DFT results

baddeleyite-type hafnia, Co at an interstitial site (Coᵢ), total spin moment of 2 μB in the +1 charge state and 1 μB in the 0 charge state, with a metastable structure in the +1 charge state by DD-r2SCAN (remark: the host also self-traps holes; such barriers missed their lab check, and real ones can be far lower) -> activation barrier for capture of a hole at charge 0, Marcus model 2.47 eV
amorphous phase of InGaZnO₄ (3 K/ps quench), Ga atom (bonded to 4 O at 1.81 to 1.88 Å), pristine structure from quench run 2 by HSE06 on r2SCAN geometries (remark: such values missed their lab check; a learned potential made the glass) -> C_Q (e²qQ/h) of ⁷¹Ga 19.3 MHz
molybdenum (Mo) (Im3̄m), uniaxial strain ⊥ (111), zero transverse strain by RPBE (remark: not checked against measurements; in r2SCAN an instability sets in before the peak) -> theoretical strength σth without Poisson contraction (uniaxial strain, first Cauchy stress peak) 40.7 GPa, engineering strain at the peak of the tensile stress–strain curve 30 %
3-atom W cluster on the bare, p(2×2)-reconstructed Si(100) surface with buckled dimers, before reaction with the surface by r2SCAN+rVV10 (remark: this method missed its lab check; an atom lies within the surface; may include a change of the surface itself; the flat form isn't level) -> energy of the heaped or upright form less the flat-lying form -0.03 eV
α-cristobalite SiO₂(101) surface with 4.9 single silanol groups per nm², N atom (in C8H22HfN3; bonded to 2 H and Hf; accepting an H bond from O) of the adsorbed product of the step O-Hf(NEt2)3* + NH3 → O-Hf(NH2)(NEt2)2* + HNEt2 (earlier: Hf(NEt2)4 binds at O-H and loses NEt2 as HNEt2), surface coverage 0.61 nm⁻² by r2SCAN ΔSCF on r2SCAN+rVV10 geometries (remark: its lab check passed, but had no case like this; the product may have lower forms) -> N 1s XPS binding energy referred to the vacuum level of the surface before adsorption and calibrated to a single measured peak 403.38 eV
gaseous Rh(acac)(cod)⁻, doublet, anion of: (acetylacetonato)(1,5-cyclooctadiene)rhodium by ωB97X-D3(BJ) (remark: the ion is at best metastable) -> zero point energy (ZPE) 7.988 eV
hydroxyl-terminated α-Al₂O₃(0001) at a bridging OH coverage of 15.3 nm⁻², Hf atom (bonded to 4 O, and to O of the surface) of intact adsorbed Hf(OiPr)4, surface coverage 0.73 nm⁻² by r2SCAN on r2SCAN+rVV10 geometries -> atoms-in-molecules (AIM) charge on Hf in the ground state 2.60 e, Hf Bader charge (core-hole state, incl. hole charge) 2.73 e, change in adsorbate Bader electron population from the ground state to the core-hole state (overestimates electron transfer) 0.17
rutile TiO₂/SiO₂ (001) superlattice, 1 and 3 cation planes in turn, stress-free, space group Cmmm by DD-PBE0 on r2SCAN+rVV10 geometries (remark: not checked against measurements) -> calculated band-gap energy 4.1 eV
Ru(0001), with a quarter layer of O in hcp hollows (2×2), Ru atom (in C7H9Ru; bonded to 5 C, and to O and 4 Ru of the surface) of the adsorbed product of the step Ru(EtCp)2 → Ru(EtCp)* + EtCp*, coverage 0.99 per nm² by PBEsol ΔSCF on r2SCAN+rVV10 geometries (remark: not checked against measurements; the product may have lower forms; less sure for a transition metal in a compound) -> core-level Ru 3d5/2 binding-energy shift (relative to Ru bonded to 10 C in gaseous Ru(EtCp)2, after adding the adsorbate-free surface's work function) -0.21 eV
hydrogenated amorphous silicon, with 10% H (modelled as H12Si108), reaction Si-Si + NH3 → Si-NH2 + H-Si of one molecule with one Si-Si bond, at one 2.36 Å bond picked as typical, with the attacked Si bonded to 4 Si, and the leaving Si to 4 Si at angles of 88°, 102° and 111° to the bond by rev-vdW-DF2 on r2SCAN+rVV10 geometries (remark: barely checked against measurements; a learned potential made the glass; other bonds change too; probably about 0.2 eV too low, to judge by coupled cluster on molecules; includes the molecule's move from another atom, where it may react more easily; a higher saddle may lie on the way) -> barrier to reaction from the molecule's energetically most favourable state beside the bond 1.89 eV
dinickel silicide (Ni₂Si) (Pnma), off-stoichiometric, +0.2 at.% Si by r2SCAN + dilute-defect thermodynamics (remark: this method missed its lab check on diffusion in compounds; a lower path may exist) -> effective activation energy for Si vacancy-mediated diffusion along the a axis at 300 °C (formation + migration) 4.88 eV, total effective activation energy Qa for diffusion parallel to the a axis by the Ni antisite/vacancy defect pair at 300 °C, sum of formation and migration terms 8.41 eV, effective diffusion activation energy parallel to a at 300 °C, divacancy mechanism, including formation and migration terms 3.68 eV
amorphous In₂O₃, In atom (bonded to 5 O; 2.60 Å from the defect) at interstitial H (charge -1; as H on metal; nearest metals In at 2.0 Å, In at 2.0 Å, In at 2.6 Å, In at 2.8 Å and In at 3.4 Å) by LAK on r2SCAN geometries (remark: such values missed their lab check, which had only other elements; a learned potential made the glass; usually not the lowest form at this charge) -> ¹¹⁵In quadrupole coupling C_Q (eQV_zz/h) 78 MHz